{"formula": "Rb₂SiAs₂", "sg": "Ibam", "xc": "r2SCAN+rVV10", "stiffness matrix element C11 [GPa]": 37.6, "stiffness matrix element C12 [GPa]": 13.5, "stiffness matrix element C13 [GPa]": 9.6, "stiffness matrix element C22 [GPa]": 45.9, "stiffness matrix element C23 [GPa]": 4.6, "stiffness matrix element C33 [GPa]": 78.1}
{"formula": "NiAsO2", "sg": "P1", "xc": "r2SCAN+U", "K/μ": 2.27, "compressional wave velocity [km s⁻¹]": 5.05, "transverse wave speed cT [km s⁻¹]": 2.66, "Debye sound velocity vD [km s⁻¹]": 2.97, "Debye temperature [K]": 372, "κph,min [W/m·K]": 1.0}